{"formula": "cubic Y2O3", "case": "vacancy-assisted diffusion of substitutional carbon on oxygen sites, path: the lowest for long-range travel, charge -2", "xc": "r²SCAN", "remark": "a rival form or path lies close; a doubtful electronic state; not checked against measurements", "activation volume for migration (positive when the barrier increases with pressure) [Å3]": 5.4, "biaxial strain sensitivity of the activation energy for migration, (001) plane, tension positive, signed minimum over orientations [meV/%]": -137, "strain derivative of the migration barrier for biaxial strain in the (001) plane (tensile positive), maximum over orientations [meV/%]": 33, "(∂E_m/∂ε)_min over orientations, uniaxial stress along [110], tension positive [meV/%]": -106, "maximum strain derivative of the migration barrier over orientations, uniaxial stress along [110] (tensile strain positive) [meV/%]": 56}
{"formula": "Ag", "sg": "No. 225", "case": "vacancy-assisted diffusion of substitutional zinc on silver sites, path: the lowest for long-range travel", "xc": "r²SCAN", "remark": "a rival form or path lies close; the same calculation in PBEsol missed its lab check", "activation volume for migration (positive when the barrier increases with pressure) [Å3]": 2.4, "biaxial strain sensitivity of the activation energy for migration, (111) plane, tension positive, signed minimum over orientations [meV/%]": -21, "strain derivative of the migration barrier for biaxial strain in the (111) plane (tensile positive), maximum over orientations [meV/%]": -4, "(∂E_m/∂ε)_min over orientations, uniaxial stress along [100], tension positive [meV/%]": -43, "maximum strain derivative of the migration barrier over orientations, uniaxial stress along [100] (tensile strain positive) [meV/%]": 18}
{"formula": "ZB InP", "case": "vacancy-assisted diffusion of substitutional calcium on indium sites, path: the lowest for long-range travel, charge -4", "xc": "GGA-PBEsol", "remark": "the pair may not be bound; a rival form or path lies close; the same calculation in r2SCAN missed its lab check", "activation volume for migration (positive when the barrier increases with pressure) [Å3]": -3.9, "biaxial strain sensitivity of the activation energy for migration, (001) plane, tension positive, signed minimum over orientations [meV/%]": -41, "strain derivative of the migration barrier for biaxial strain in the (001) plane (tensile positive), maximum over orientations [meV/%]": 96, "(∂E_m/∂ε)_min over orientations, uniaxial stress along [110], tension positive [meV/%]": -28, "maximum strain derivative of the migration barrier over orientations, uniaxial stress along [110] (tensile strain positive) [meV/%]": 86}
{"formula": "C", "sg": "Fd-3m", "case": "Te migration by the vacancy mechanism, path: the lowest for long-range travel, on C's site, paired with a vacancy of C, charge 0", "xc": "HSE", "remark": "depends on the cell's size; the same calculation in r2SCAN missed its lab check", "activation volume for migration (positive when the barrier increases with pressure) [Å3]": 3.1, "biaxial strain sensitivity of the activation energy for migration, (001) plane, tension positive, signed minimum over orientations [meV/%]": -438, "strain derivative of the migration barrier for biaxial strain in the (001) plane (tensile positive), maximum over orientations [meV/%]": 75, "(∂E_m/∂ε)_min over orientations, uniaxial stress along [110], tension positive [meV/%]": -354, "maximum strain derivative of the migration barrier over orientations, uniaxial stress along [110] (tensile strain positive) [meV/%]": 384}
{"formula": "cubic ZnS", "case": "Ag_i diffusion, path: the lowest for long-range travel, charge +1", "xc": "r²SCAN", "remark": "a rival form or path lies close; an unconfirmed saddle; not checked against measurements", "activation volume for migration (positive when the barrier increases with pressure) [Å3]": 3.9, "strain derivative of the migration barrier for biaxial strain in the (001) plane (tensile positive) [meV/%]": -15, "(∂E_m/∂ε)_min over orientations, uniaxial stress along [110], tension positive [meV/%]": -22, "maximum strain derivative of the migration barrier over orientations, uniaxial stress along [110] (tensile strain positive) [meV/%]": 6}
{"formula": "cubic BAs", "sg": "No. 216", "case": "Ta_i diffusion, path: the lowest for long-range travel, charge 0", "xc": "GGA-PBEsol", "remark": "a rival form or path lies close; not checked against measurements", "activation volume for migration (positive when the barrier increases with pressure) [Å3]": 7.3, "biaxial strain sensitivity of the activation energy for migration, (001) plane, tension positive, signed minimum over orientations [meV/%]": -138, "strain derivative of the migration barrier for biaxial strain in the (001) plane (tensile positive), maximum over orientations [meV/%]": -66, "(∂E_m/∂ε)_min over orientations, uniaxial stress along [110], tension positive [meV/%]": -190, "maximum strain derivative of the migration barrier over orientations, uniaxial stress along [110] (tensile strain positive) [meV/%]": 88}
{"formula": "wurtzite ZnO", "sg": "P63mc", "case": "Pt migration by the interstitial mechanism, path: the lowest for long-range travel within one plane, charge 0", "xc": "r²SCAN", "remark": "a rival form or path lies close; not checked against measurements", "activation volume for migration (positive when the barrier increases with pressure) [Å3]": -0.1, "strain derivative of the migration barrier for biaxial strain in the (001) plane (tensile positive) [meV/%]": -58, "(∂E_m/∂ε)_min over orientations, uniaxial stress along [100], tension positive [meV/%]": -37, "maximum strain derivative of the migration barrier over orientations, uniaxial stress along [100] (tensile strain positive) [meV/%]": 6}
{"formula": "Nb", "sg": "No. 229", "case": "vacancy-assisted diffusion of substitutional vanadium on niobium sites, path: the lowest for long-range travel", "xc": "RPBE", "remark": "an unconfirmed saddle; the same calculation in PBEsol missed its lab check", "activation volume for migration (positive when the barrier increases with pressure) [Å3]": 2.0, "biaxial strain sensitivity of the activation energy for migration, (110) plane, tension positive, signed minimum over orientations [meV/%]": -65, "strain derivative of the migration barrier for biaxial strain in the (110) plane (tensile positive), maximum over orientations [meV/%]": 44, "strain sensitivity of the diffusion (migration) barrier, ∂E_m/∂ε, uniaxial stress along [100], tension positive [meV/%]": -6}